Task: estimate the r²SCAN molecular dynamics result for the recoil ejection of Pd from the surface of adsorbate-free Pd(100) (E_recoil = 5.426 eV, directed along the outward normal, on the topmost Pd (8 Pd–Pd bonds to the slab), A_cell = 1.21 nm², T = 0 K, single run).
Answer: force pulling the Pd back (at 172.54 fs) 0.62 eV/Å and force pulling the Pd back (at 220.54 fs) 0.33 eV/Å

Q: What does LAK on r²SCAN geometries give for the nearest metal to an H on metal at an O vacancy holding two H (charge 0) in amorphous In-Ga mixed oxide with a molar In-to-Ga ratio of 1:1 (remark: such values missed their lab check; a learned potential made the glass; some sites include a lasting rearrangement of the glass)?
A: The size of the quadrupole coupling C_Q of ⁷¹Ga (mean over 9 sites where that is Ga) is 19.8 MHz, the size of the quadrupole coupling C_Q of ⁷¹Ga (lowest of 9 sites where that is Ga) is 12.3 MHz, the size of the quadrupole coupling C_Q of ⁷¹Ga (highest of 9 sites where that is Ga) is 31.1 MHz, the scatter (1σ) of the size of the quadrupole coupling C_Q of ⁷¹Ga (over 9 sites where that is Ga) is 5.6 MHz, the size of the quadrupole coupling C_Q of ⁷¹Ga (mean over the 6 sites where it's bonded to 3 O and 1 H) is 18.8 MHz and the size of the quadrupole coupling C_Q of ⁷¹Ga (mean over the 3 sites where it's bonded to 4 O and 1 H) is 21.9 MHz.

Q: What does HSE06 ΔSCF on r²SCAN geometries give for an O atom (of a hydroxyl; neighbours Ga at 1.89 Å (which has 4 O), Zn at 2.10 Å (5 O), Zn at 2.21 Å (4 O); H at 0.977 Å; 0.98 Å from the defect) at interstitial H (charge +1; as a hydroxyl; nearest metals Zn at 2.3 Å, Ga at 2.5 Å, Ga at 2.6 Å, Zn at 2.7 Å and Ga at 3.1 Å) in amorphous In-Ga-Zn-O (In:Ga:Zn = 1:3:6) (remark: a learned potential made the glass; without the cell's charged background, about 0.2 eV higher per unit of positive charge)?
A: The core-level O 1s binding-energy shift (relative to its element's mean in the defect-free film) is 2.24 eV.

Task: estimate the r²SCAN-D4//ωB97X-D3(BJ) result for the gas-phase protolysis MoOCl3 + (CH3)3CNH2 → MoO((CH3)3CNH)Cl2 + HCl (remark: the same calculation in ωB97M-V missed its lab check on activation energies).
Answer: activation enthalpy at 298 K (from separated reactants, doublet path) 13.1 kJ/mol

Q: What does G0W0@ωB97X-D3(BJ)//ωB97X-D3(BJ) give for gaseous BCl2(SMe) (name: dichloro(methanethiolato)borane)?
A: The binding energy of occupied level 7 (counted from the highest, with levels of like energy grouped) is 15.1 eV, the binding energy of occupied level 8 (counted from the highest, with levels of like energy grouped) is 15.7 eV and the binding energy of occupied level 9 (counted from the highest, with levels of like energy grouped) is 17.0 eV.

Task: estimate the binary-encounter-Bethe (BEB) theory on Hartree-Fock orbitals with an ωB97M-V threshold result for gaseous VCp2 (name: bis(cyclopentadienyl)vanadium) (remark: not checked against measurements).
Answer: electron-impact ionization rate coefficient (Maxwellian electrons, kT = 2 eV) 1.4e-15 m³/s and electron-impact ionization rate coefficient (Maxwellian electrons, kT = 3 eV) 8.3e-15 m³/s

Q: What does ωB97M-V//ωB97X-D3(BJ) give for the reactant adduct in the vapor-phase protolysis step AlF2I + HI → AlFI2 + HF (multiplicity: singlet) (remark: not checked against measurements)?
A: The enthalpy at 298 K relative to the separated reactants is -35.0 kJ/mol.

Task: estimate the G0W0@ωB97X-D3(BJ)//ωB97X-D3(BJ) result for gaseous SiH2(NHtBu)2 (name: bis(tert-butylamino)silane (BTBAS)).
Answer: binding energy of occupied level 13 (counted from the highest, with levels of like energy grouped) 15.3 eV, binding energy of occupied level 14 (counted from the highest, with levels of like energy grouped) 15.6 eV, binding energy of occupied level 15 (counted from the highest, with levels of like energy grouped) 16.1 eV, binding energy of occupied level 16 (counted from the highest, with levels of like energy grouped) 17.3 eV, binding energy of occupied level 17 (counted from the highest, with levels of like energy grouped) 18.4 eV and binding energy of occupied level 18 (counted from the highest, with levels of like energy grouped) 18.8 eV

Task: estimate the HSE06 on r²SCAN geometries result for an In atom (bonded to 6 O; 3.54 Å from the defect) at an O vacancy with two H 4.3 Å away (charge 0; as two H on metals; the missing O was bonded to 4 In; the metals nearest to the vacant site are In at 2.2 Å, In at 2.7 Å, In at 2.7 Å, In at 2.9 Å and Zn at 3.0 Å) in amorphous In-Zn mixed oxide with a molar In-to-Zn ratio of 1:2 (remark: such values missed their lab check, which had only other elements; a learned potential made the glass; includes a lasting rearrangement of the glass).
Answer: quadrupole coupling C_Q of ¹¹⁵In -131 MHz

Q: What does RPBE//r²SCAN+rVV10 give for the etch step (*Si)(*SiH)2SiH + F2(g) → (*Si)(*SiH)2SiF + HF(g) (F2 replacing H) on H-Si(110) surface with each top Si atom singly terminated (in-plane cell area of 1.25 nm²) (remark: not checked against measurements)?
A: The reaction energy (from the separated reactants to the separated products) is -6.25 eV.

Task: estimate the optB88-vdW//rev-vdW-DF2 result for the reaction N2H4* → 2 NH2* on Ir(100) (remark: the same calculation in rev-vdW-DF2 missed its lab check).
Answer: activation barrier from the adsorbed reactant 0.22 eV and energy of the transition state relative to the gas-phase reactant -1.69 eV

Task: estimate the DFT (PBEsol) result for the band of the O-H stretch of weakly hydrogen-bonded OH bonded to Hf (2 modes per cell) at the reacting site after the step Mo(CO)6 → Mo(CO)5* + CO on hydroxylated monoclinic HfO2(-111) slab carrying 2.3 bridging and 2.3 terminal OH groups per square nanometer (simulation cell of 1.3 nm²) (remark: not checked against measurements; the product may have lower forms).
Answer: infrared intensity (per cell, field normal to the surface) 15 km/mol

Task: estimate the ωB97M-V/C-PCM//B3LYP-D4 result for HF-mediated Si–N bond cleavage in the Si(OH)3-NH2 cluster model of SiN_x in water (no added explicit water, 1 mol L⁻¹ etchant, associative reaction path) (remark: this method missed its lab check).
Answer: Gibbs energy of the reactant complex relative to the separated reactants (25 °C) 5.7 kJ/mol, Gibbs energy of the first transition state relative to the separated reactants (Si-F forms, 25 °C) 19.8 kJ/mol, Gibbs energy of the intermediate relative to the separated reactants (adduct, 25 °C) -71.1 kJ/mol, Gibbs energy of the second transition state relative to the separated reactants (Si-N breaks, 25 °C) -55.9 kJ/mol and Gibbs energy of the product complex relative to the separated reactants (25 °C) -60.3 kJ/mol

Q: What does optB88-vdW on rev-vdW-DF2 geometries give for an ordered monolayer of the carboxylic acid C12H24O3 (R-COOH → RCOO* + H*, R = 11-hydroxyundecyl, H* on a surface anion) on bare wurtzite ZnO(10-10) (areal density 2.98 nm⁻², 1-molecule supercell) (remark: not checked against measurements)?
A: The reaction energy per molecule (from the uncoated surface and the gas, negative if favourable) is -3.71 eV.

Q: What does HSE06-D3(BJ)//r²SCAN+rVV10 give for the ligand transfer F* + AlCl(CH3)2 → Cl* + AlF(CH3)2, which hands Cl to a top Al atom (originally bonded to 5 F; already with 1 Cl in place of as many F) on α-AlF3(01-12) (CN = 5 site) (cell area 1.92 nm²) (remark: r2SCAN+rVV10 missed its lab check on barriers; a lower path may exist; a more strongly bound state lies off this path; other bonds change too; the ligand ends on another atom; the products lie above the transition state; the saddle covers only part of the step; the saddle may be that of another motion)?
A: The overall barrier (largest rise from any state to a later one, desorption included) is 2.05 eV.

Task: estimate the DLPNO-CCSD(T)/CBS//B3LYP-D4 plus ωB97M-V/SMD solvation result for the hydrolysis of the Si–O bond of Si(CH3)2F-OSiH3 (a low-k organosilicate cluster model) in aqueous solution (3 additional explicit water molecules, pure water, associative mechanism) (remark: this method missed its lab check; in ωB97M-V/SMD it lies below a neighboring minimum, so is no barrier from that side).
Answer: Gibbs energy of the second transition state relative to the separated reactants (H transfer, 25 °C) 101.5 kJ/mol and Gibbs energy of the third transition state relative to the separated reactants (Si-O breaks and H transfer, 25 °C) 99.8 kJ/mol

Q: What does rev-vdW-DF2 give for the band of the Al-O stretch of OH bonded to Al (5 modes per cell) on hydroxylated α-Al2O3(1-102) (4.1 terminal OH/nm², 4.1 bridging OH/nm²) (simulation cell of 1.2 nm²) (remark: such values missed their lab check in r2SCAN+rVV10)?
A: The harmonic wavenumber (intensity-weighted mean) is 656 cm-1.

Q: What does harmonic transition-state theory on optB88-vdW//rev-vdW-DF2 give for Si3H8_ads + F_ads → SiH3SiH2SiH2_ads + HF_ads on the Si-terminated tetragonal WSi2(112) surface pre-covered by 14.5 fluorine atoms per square nanometre (A = 1.24 nm²) (remark: the same calculation in rev-vdW-DF2 missed its lab check on clean surfaces' barriers; the surface itself rearranges; the layer rearranges into a lower form than its reference; the layer rearranges into a higher form than its reference, and a lower one may exist; the layer has a lower arrangement that the search missed; may include a further rebuilding of the surface)?
A: The log10 of the backward rate constant in s⁻¹ (300 °C, per site at unit coverages) is -3.3.

Task: estimate the RPBE result for regular Si–N bond, near-interface, Si3N4 on Al0.25Ga0.75N polar faces (1.1 Å into the amorphous Si3N4 from interface 2, the N face, (000-1), of Al0.25Ga0.75N against Si3N4, total charge 0, reaction: Si-N + H2O → Si-OH + H-N) (remark: one path at one site in one model; the bonds that change differ from those named; an end point may not be fully relaxed; may include a change elsewhere in the stack; more than one step, with one saddle converged; the path dips below its end; not checked against measurements).
Answer: reverse barrier 1.56 eV

Task: estimate the DFT (PBEsol) result for polar orthorhombic (Pca21) HfO2 with Ce on 12.5% of the cation sites ((001) film at -2% biaxial strain, one quasi-random Hf28Ce4O64 cell, lowest unconstrained path found for polarization reversal in 32 formula units) (remark: not checked against measurements).
Answer: switching barrier 40.8 meV per formula unit

Q: What does HSE06 on r²SCAN geometries give for indium on the silicon sublattice at the Si core of a basal 90° Shockley partial in hexagonal SiC [P6_3mc, hexagonal] (4H polytype, Burgers vector 1/3⟨1-100⟩, line along ⟨11-20⟩, glide plane (0001), core structure: glide set, with the single-period reconstruction, one defect per 12.3 Å of line) (remark: the same calculation in r2SCAN missed its lab check in Si; the clean core has a lower form, which was corrected for)?
A: The binding energy to the dislocation (positive if they attract, charge -1) is 1.03 eV.

Q: What does r²SCAN molecular dynamics give for the recoil ejection of AlF from the surface of initially bare Al(110), then modified (added F: 6.7 per nm²) (kick along the outward normal to the group AlF as a whole with ligands that it shared with its neighbours, which has 7 Al-Al and 1 F-Al bonds to the surface and whose Al lies 3.85 Å below the highest atom, 0.90 nm² cell at 0 K, one trajectory after a recoil of 4.446 eV)?
A: The magnetic moment within the AlF's atomic spheres (at 226.79 fs) is 0.00 μB, the magnetic moment within the AlF's atomic spheres (at 295.44 fs) is 0.00 μB, the magnetic moment within the AlF's atomic spheres (at 383.71 fs) is 0.00 μB, the magnetic moment within the AlF's atomic spheres (at 485.05 fs) is 0.00 μB and the magnetic moment within the AlF's atomic spheres (at 576.58 fs) is 0.00 μB.

Task: estimate the HSE06 ΔSCF on r²SCAN geometries result for Al on Ti's site next to Mg on Ti's site in tetragonal SrTiO3 [I4/mcm] (charge -1, atom: Al with 6 O at 1.80 to 1.95 Å, part of the defect) (remark: such values missed their lab check, which had only other elements).
Answer: core-level Al 2p binding-energy shift (relative to Al on Ti's site at charge -1) 0.00 eV

Task: estimate the r²SCAN+rVV10 result for the reaction N-Ta(NMe2)4* + N → N-Ta(NMe2)3(NMeCH2)* + NH (hydrogen abstraction by a radical; following N-H* + Ta(NMe2)5 → N-Ta(NMe2)4* + HNMe2; the grafted Ta is bonded to one N of the surface) on θ-TaN(0001) terminated by a full layer of NH at the sites of the next N layer (surface supercell of 0.89 nm²) (remark: not checked against measurements; its electronic state is in doubt).
Answer: adsorption energy before reaction (negative if bound) -0.25 eV, reaction energy (from the separated reactants to the separated products) 0.15 eV, reaction energy (from the separated reactants to the adsorbed products, before desorption) -0.71 eV and desorption energy of the gaseous product 0.86 eV